Calculated properties

Within MACE-MPA-0 (machine-learned potential), SnGe$_{7}$ [P$\bar{4}$m2, tetragonal] is found to have an E$_{form}$ of 0.03 eV atom⁻¹.
CaPb2SnTe4 [P2/m] was studied in WC (remark: doubtful), where its effective mass of electrons equals 0.11 mₑ.
HfNbIn [I4mm, tetragonal] was studied in HSE06, where its lowest zone-center optical phonon frequency (negative if imaginary) equals 138.0 cm^-1.
Within r²SCAN, InGa$_{5}$AlSb$_{7}$ [R3m, rhombohedral] (remark: doubtful: the gap is so narrow that the bands may be inverted) is found to have an effective mass of electrons of 0.03 mₑ.
Within OFR2, NaIn$_{3}$ [I4/mmm, tetragonal] is found to have a near-Fermi-level density of states (DOS, window half-width ≈ 0.2 eV) of 0.411 states/eV per atom and an average v$_{F}$ of 10.34 10⁵ m/s.
Within HSE12s, AgCoP [F$\bar{4}$3m, cubic] is found to have a V/N of 16.6 Å3/atom.
Within optB88-vdW, Ti$_{4}$AsInN$_{2}$ [P$\bar{6}$m2, hexagonal] (on the lattice of Ti4AuInN2) is found to have a near-Fermi-level density of states (DOS, window half-width ≈ 0.2 eV) of 0.644 states/eV per atom.
Within N12, LiCd$_{2}$InTe$_{4}$ [I$\bar{4}$2m, tetragonal] is found to have a hole conductivity effective mass (directional harmonic mean) of 0.335 mₑ, a modulus of rigidity (Hill average) of 13.05 GPa, a Hill-averaged Young's modulus of 34.31 GPa, an elastic tensor component C$_{11}$ of 41.21 GPa, an elastic tensor component C$_{12}$ of 24.67 GPa and an elastic tensor component C$_{13}$ of 25.85 GPa.
AgZnVO$_{4}$ [I$\bar{4}$, tetragonal] (+1.6% biaxial strain in the (100) plane) was studied in HISS (remark: without LO-TO splitting), where its top zone-centre optical mode equals 923 cm^-1.
AgTl$_{3}$P$_{2}$Se$_{2}$ [P$\bar{4}$m2, tetragonal] was studied in PBEsol (remark: doubtful: two programs disagree under PBEsol), where its lattice contribution to the c-axis thermal conductivity at room temperature equals 2.046 W/m-K.
PbCd$_{2}$Se$_{3}$ [P3m1, trigonal] was studied in GLLB-SC, where its hole conductivity effective mass (directional harmonic mean) equals 0.904 mₑ.
Within MS-B86bl, Sc2CuAgSe4 [Cm] (at 6 GPa) is found to have a V/N of 20.4 Å3/atom.
Within PET-OMat-S (machine-learned potential), Fe$_{4}$AsP [Imma, orthorhombic] (remark: not the ground state; without LO-TO splitting) is found to have a top zone-centre optical mode of 416 cm^-1.
Within PBEsol, InGa$_{6}$P$_{7}$ [R3m, rhombohedral] is found to have an E$_{form}$ of -0.36 eV atom⁻¹.
Within LDA, Ti$_{2}$MoPt [Fm$\bar{3}$m, cubic] is found to have an E$_{form}$ of -0.67 eV atom⁻¹.
Within HSE06, AlGaPSb [Cc, monoclinic] is found to have a calculated density of 4.249 g/cm^3, a mean distance to the closest neighbouring atom of 2.451 Å, a lattice constant a of 8.222 Å, a cell parameter along the b axis of 8.221 Å, a c lattice constant of 7.080 Å and a conventional unit-cell parameter β of 125.4 degrees.
MnFeCo2Ni6 [Pm] was studied in MEAM (force field), where its V/N equals 11.2 Å3/atom.
Ca4MgSe5 [R-3m] was studied in revTPSS, where its calculated E$_{gap}$ equals 2.19 eV.
TaPtCu$_{4}$ [F$\bar{4}$3m, cubic] was studied in r²SCAN (remark: without LO-TO splitting), where its top zone-centre optical mode equals 387 cm^-1.
Within HSE06, Cd$_{3}$ZnSe$_{4}$ [P$\bar{4}$m2, tetragonal] is found to have a calculated lowest direct band-gap energy E$_{dir}$ of 1.641 eV.
copper indium telluride [I$\bar{4}$2d, tetragonal] (-1.5% biaxial strain in the (110) plane, other dimensions held) was studied in r²SCAN (remark: without LO-TO splitting), where its top zone-centre optical mode equals 180 cm^-1.
ScInGa$_{2}$N$_{4}$ [P3m1, trigonal] (at 4.5 GPa) was studied in CAM-B3LYP, where its calculated lowest direct band-gap energy E$_{dir}$ equals 5.317 eV.
Fe$_{3}$PdB$_{2}$ [Fmm2, orthorhombic] was studied in PBEsol+SOC, where its total magnetic moment per atom equals 1.10 Bohr magnetons per atom.
Within PBEsol, TiMo5 [P-3m1] is found to have a calculated E$_{gap}$ of 0.00 eV.
OsRuSb4 [P2/m] was studied in PET-MAD-S 1.6 (machine-learned potential) (remark: without LO-TO splitting), where its top zone-centre optical mode equals 227 cm^-1.
Within HSE06+BSE, aluminum arsenide (-1% biaxial strain in the (111) plane) is found to have a n$_{BSE}$(589 nm) of 3.325. Experimentally, unstrained AlAs (F-43m) has a refractive index of 3 (at 900 nm).
Within PBEsol, NaGaS$_{2}$ [P$\bar{3}$m1, trigonal] is found to have a lowest zone-center optical phonon frequency (negative if imaginary) of 119.8 cm^-1.
Within HSE06, NbZn$_{2}$Mg [P4/mmm, tetragonal] is found to have a near-Fermi-level density of states (DOS, window half-width ≈ 0.2 eV) of 0.364 states/eV per atom and an average v$_{F}$ of 5.449 10⁵ m/s.
Within r²SCAN, Ni7Al [I4/mmm] (+1.5% biaxial strain in the (100) plane, other dimensions held) (remark: without LO-TO splitting) is found to have a top zone-centre optical mode of 325 cm^-1.
Hf$_{2}$Nb$_{2}$Zn [I4/mmm, tetragonal] was studied in PET-OMat-S (machine-learned potential), where its E$_{form}$ equals -0.11 eV atom⁻¹.
Within r²SCAN, SrAlPdGe$_{2}$ [I$\bar{4}$m2, tetragonal] is found to have a calculated density of 6.118 g/cm^3, a mean distance to the closest neighbouring atom of 2.716 Å, a lattice constant a of 4.252 Å, a c lattice constant of 11.00 Å and a mean distance d$_{avg}$ of the 4 nearest atoms from the Al site of 2.577 Å.
Within LDA, Mo$_{3}$Rh [Fm$\bar{3}$m, cubic] is found to have a near-Fermi-level density of states (DOS, window half-width ≈ 0.2 eV) of 1.834 states/eV per atom and an average v$_{F}$ of 2.539 10⁵ m/s.